DFT results

Cr₂VTe₄ (chromium vanadium telluride) [No. 12], (100) surface, terminated by a half layer of V over Te
functional: DFT-r2SCAN
mean tensile surface stress (τ11 + τ22)/2: 0.2 N/m

intermetallic PtPb₃Bi [No. 136], (100) surface, terminated by Pb over Bi and Pb
functional: r²SCAN+rVV10
mean tensile surface stress (τ11 + τ22)/2: 0.8 N/m

Cd4BeSe5 [I-4], (110) surface, ending in half a plane of Se over Cd
functional: r²SCAN+rVV10
mean tensile surface stress (τ11 + τ22)/2: 0.3 N/m

alpha-KHF₂ [No. 140], (100) surface, terminated by F over KH
functional: DFT-r2SCAN
mean tensile surface stress (τ11 + τ22)/2: -0.1 N/m

intermetallic Zr₂Pd₂Au [No. 63], (110) surface, terminated by Pd over Zr
functional: DFT-r2SCAN
mean tensile surface stress (τ11 + τ22)/2: 1.7 N/m

B1 S2 [No. 14], (101̄) surface, terminated by S (out of BS) over 2 S, B (out of BS), S, B, B, S and BS
functional: r²SCAN+rVV10
mean tensile surface stress (τ11 + τ22)/2: 0.0 N/m

B1 S4 Sr1 Y1 [No. 11], (010) surface, terminated by S over SrYBS₂
functional: DFT-r2SCAN
mean tensile surface stress (τ11 + τ22)/2: 0.1 N/m

Nd3FeGaSe7 [P63], (10-10) surface, ending in half a plane of Fe over Se, Se, Se, Nd, Nd, Se, GaSe, Nd, Se, Se, Se, Se, Nd, GaSe, Se, Nd, Nd, Se, Se, Se, 2 Fe and Se
functional: DFT-r2SCAN
remark: 4f levels left out
mean tensile surface stress (τ11 + τ22)/2: -0.5 N/m

Cu1 La2 S6 Sb1 [No. 14], (111̄) surface, terminated by a half layer of S over La
functional: DFT-r2SCAN
mean tensile surface stress (τ11 + τ22)/2: 0.1 N/m

LaMg₂ZnP₃ (lanthanum magnesium zinc phosphide) [No. 194], (0001) surface, terminated by a half layer of ZnP over Mg
functional: DFT-r2SCAN
mean tensile surface stress (τ11 + τ22)/2: 0.2 N/m

intermetallic HfRh [No. 221], (111) surface, terminated by a half layer of Hf over Rh
functional: DFT-r2SCAN
mean tensile surface stress (τ11 + τ22)/2: 2.1 N/m

intermetallic LaPtIn [No. 189], (101̄0) surface, terminated by La over Pt
functional: DFT-r2SCAN
mean tensile surface stress (τ11 + τ22)/2: 1.1 N/m

Ba₂ZrTaO₆ (barium zirconium tantalum oxide) [No. 225], (110) surface, terminated by a half layer of O over Ba₂ZrTaO₂
functional: DFT-r2SCAN
mean tensile surface stress (τ11 + τ22)/2: 0.7 N/m

MgNb2O4 [Pbcm], (011) surface, ending in half a plane of Nb over 2 O, MgNb, 2 O and Nb
functional: DFT-r2SCAN
mean tensile surface stress (τ11 + τ22)/2: 1.7 N/m

MgTe [F-43m], (110) surface, ending in MgTe over MgTe
functional: r²SCAN+rVV10
mean tensile surface stress (τ11 + τ22)/2: 0.2 N/m

C15 LaRu₂ [No. 227], (111) surface, terminated by a half layer of Ru over La
functional: DFT-r2SCAN
mean tensile surface stress (τ11 + τ22)/2: 2.4 N/m